First-principles data

crystal & space group & case & method & result \\
\hline
Ru3Ni3Ge2Si2 & Cm, no. 8 & (010) biaxial strain, ε = +1% & SevenNet-l3i5 (machine-learned potential) & energy relative to the unstrained cell 0.990 meV/atom; mean in-plane stress, positive in tension 1.085 GPa \\
Rb2AgTlF6 & C2/m, no. 12 & uniaxial strain ε = -2% along [100] & r²SCAN & energy relative to the unstrained cell 0.770 meV/atom; uniaxial stress, positive in tension -0.573 GPa \\
Ru7Pt & Fmm2, no. 42 & uniaxial strain ∥ [010]: +2%, transverse dimensions constant & GFN1-xTB (tight binding) & energy relative to the unstrained cell 6.948 meV/atom; uniaxial stress, positive in tension 6.322 GPa \\
triclinic CuWO4 & P-1, no. 2 & uniaxial strain ∥ [001]: +3%, transverse dimensions constant & PET-OMAD-S (machine-learned potential) & energy relative to the unstrained cell 4.094 meV/atom; uniaxial stress, positive in tension 3.731 GPa \\